DFT results

Calculations on a Mo dopant on an Al site in cubic strontium aluminum niobate (Sr₂AlNbO₆) in Fm3̄m, no. 225 (site fraction 1/4) with DFT-r2SCAN yield an energy of substitution of 4.26 eV. Calculations on a neutral Ta-on-Cr antisite in Ta4MoCr in P4/mmm (24-atom cell, from the pure elements) with SevenNet-l3i5 (machine-learned potential) yield an energy of formation of 0.68 eV. With DFT-r2SCAN, we obtain for neutral Se on the S site in monoclinic Sn₂PbS₂Se in P2₁, no. 4 (24 atoms per supercell, pure elements as reference) (remark: doubtful: it includes the strain energy of another functional's geometry) an energy of formation of 0.06 eV. Calculations on Ge substituting for Cu in Cu in Fm-3m (1 in 27) with WC yield a density of states within about 0.4 eV of the Fermi energy of 0.300 states/eV per atom. Calculations on a Si dopant on an As site (site 1 of 2) in trigonal Ga₃NPAs in P3m1, no. 156 (site fraction 1/8) with DFT-r2SCAN (remark: doubtful: the moment doesn't fit the electron count, so bands are partly filled on this k-mesh) yield a total spin magnetic moment of the cell of 0.776 μB and a maximum site-projected spin moment of 0.120 μB. With DFT-r2SCAN, we obtain for a Sc dopant on an Ag site in chalcopyrite silver aluminum telluride (site fraction 1/10) (remark: doubtful: the moment doesn't fit the electron count, so bands are partly filled on this k-mesh) a total spin magnetic moment of the cell of 1.75 μB and a maximum site-projected spin moment of 0.870 μB. With DFT-HSE06, we obtain for trigonal Al₂Nb₇HfC₆ in P3m1, no. 156 a density of states within about 0.4 eV of the Fermi energy of 0.197 states/eV per atom. With DFT-r2SCAN, we obtain for Ni substituting for Mo in TaMoN in P4/nmm (1 in 8) a density of states within about 0.4 eV of the Fermi energy of 0.406 states/eV per atom. Calculations on the (100) surface of SrCuCrAs2 in I-4m2 (6.0 Å film) with DFT-HSE06 (remark: doubtful: it includes the strain energy of another functional's geometry) yield a surface formation energy of 1.03 J/m^2. Calculations on orthorhombic MoSnIn₂O₈ in Cmmm, no. 65 with DFT-PBEsol yield a conduction-band effective mass of 0.53 mₑ. Calculations on a (0001) film of MgFe6Ge4 (about 13 Å thick (on the ordered crystal's own axes), with Pb for the outermost Ge) with DFT-HSE06 yield a density of states within about 0.2 eV of the Fermi energy of 0.321 states/eV per atom, a spin polarisation of the electronic states near the Fermi level of 7.33 % and a maximum site-projected spin moment of 2.975 μB. Calculations on trigonal TlScGeBr₆(112̄0) surface in P312, no. 149 (film thickness 3.5 Å) with DFT-HSE06 yield an EA of 3.60 eV. With PBEsol+DMFT, we obtain for a Re dopant on a Fe site in L12 Fe₃Ge (with 8.33% rhenium) a highest long-lived on-site d-electron moment in the paramagnetic (PM) phase of 1.728 μB and a maximum short-time (τ = 0) d-shell moment of 2.275 μB. With PET-OMAD-S (machine-learned potential), we obtain for monoclinic Sn₆In₅ in C2/m, no. 12 (remark: doubtful: it relaxed to a cell whose proportions differ from the given one's by over 8%) a V/N of 27.1 A^3/atom. Calculations on a two-dimensional (2D) nanosheet of orthorhombic Zr₂S₃Se in Pmn2₁, no. 31 (number of layers: 2) with r2SCAN+D3(BJ) yield a theoretical band gap Eg of 1.11 eV. With PBEsol+D3(BJ), we obtain for the (010) surface of RbAu2PSe4 in I222 (12.0 Å film) an EA of 3.40 eV.